Simulation summary

## Hf₃ZrP₃O (Imma)
DFT (PBEsol) results
remark: doubtful: the cell and its end members may not have kept one structure
energy of mixing from Zr4P3O and Hf4P3O in the Cmmm structure: -3.754 meV/atom